Simulation summary

Ru(C6H6) adsorbed on the Ru (10-11) facet by rev-vdW-DF2 → shortest ruthenium-ruthenium bond from adsorbate to surface 2.40 Å, shortest C–Ru bond length between adsorbate and surface 2.12 Å, d_max(C-C) within the adsorbate 1.47 Å, ruthenium–carbon bond length in the adsorbate 2.10 Å